Simulation summary

We ran r²SCAN on K [Im-3m] (+1% [110] uniaxial strain) and found that its calculated band gap is 0.00 eV. In experiments on unstrained K (bcc, Im-3m), the band gap is 0 eV (a metal, no gap).
We ran PBEsol on AuCu3-type In3Y ((001)-plane biaxial strain: +1%, cell clamped out of plane) (remark: without LO-TO splitting) and found that its highest zone-center phonon frequency is 161 cm⁻¹.
We ran SevenNet-l3i5 (machine-learned potential) on L12 PtPd3 and found that its energy of mixing from Pd and Pt in the Fm-3m structure is -27.48 meV/atom.
We ran PBEsol on alpha-Hf (sheared by +3% between the [0001] and [11-20] axes) and found that its density of states within about 0.2 eV of the Fermi level is 0.808 states/eV per atom, its Drude plasma energy (mean over directions) is 4.214 eV, its resistivity times mean free path, ρλ (mean over directions) is 13.46 10⁻¹⁶ Ω m², its energy relative to the unstrained cell is 2.898 meV/atom and its shear stress is 1.458 GPa.